{"compound": "CuAg2C3N3S3", "space_group": "Cm", "system": "+2.4% biaxial strain in the (001) plane", "method": "HSE06", "volume [Å^3/atom]": 22.4}
{"compound": "Mn4STe3", "space_group": "R3m", "system": "on the lattice of Zn4STe3", "method": "r2SCAN", "net magnetic moment μ [μB/atom]": 2.48}
{"compound": "perovskite RuYO3", "method": "PBEsol", "maximum distance from Ru to its first-shell neighbors [angstrom]": 2.055}
{"compound": "Ba8Si3GeO16", "space_group": "Pm", "method": "PBEsol", "static dielectric constant κ": 18.3}
{"compound": "CsInRuH6", "space_group": "P312", "method": "r2SCAN", "computed minimum direct band gap [eV]": 2.473}
{"compound": "ZrSrF6", "space_group": "Fm-3m", "method": "PBEsol", "computed band gap Eg [eV]": 7.12}
{"compound": "Y4CuAg3Sn2", "space_group": "Cm", "method": "LDA", "remark": "doubtful: it includes the strain energy of another functional's geometry", "heat of formation [eV per atom]": -0.51}
{"compound": "SnGe6Si", "space_group": "P3m1", "method": "PET-MAD-S 1.6 (machine-learned potential)", "remark": "without LO-TO splitting", "top zone-centre optical mode [cm^-1]": 365}
{"compound": "PdPtFeTa", "space_group": "I-4m2", "system": "+2% equibiaxial strain in (001), other strain components zero", "method": "EAM (force field)", "remark": "doubtful: it relaxed to a cell whose proportions differ from the given one's by over 8%; without LO-TO splitting", "top zone-centre optical mode [cm^-1]": 202}
{"compound": "Zr3Zn", "space_group": "P63/mmc", "method": "r2SCAN", "remark": "doubtful", "phonon-limited basal-plane resistivity at room temperature [μΩ·cm]": 121.0, "phonon-induced electrical resistivity in the c direction at room temperature [μΩ·cm]": 137.8, "total EPC strength λ": 1.243, "mean free path of electrons at room temperature [nm]": 1.014}
{"compound": "TaNb2", "space_group": "C2/m", "method": "HSE06", "volume [Å^3/atom]": 17.9}
{"compound": "AlIn4PAs4", "space_group": "Imm2", "method": "r2SCAN", "softest optical mode frequency at q = 0 (negative if unstable) [cm^-1]": 47.12}
{"compound": "TiRhAl5", "space_group": "P4/mmm", "method": "PBEsol", "computed band gap Eg [eV]": 0.00}
{"compound": "GeSi3", "space_group": "P-4m2", "system": "+1.5% equibiaxial strain in (001), other strain components zero", "method": "HSE06", "computed band gap Eg [eV]": 0.99}
{"compound": "NbPt3Se2Te6", "space_group": "P3m1", "method": "LDA", "volume [Å^3/atom]": 23.2}
{"compound": "Sn8Cu2NiIn", "space_group": "I4/mmm", "method": "r²SCAN+rVV10", "volume [Å^3/atom]": 23.3}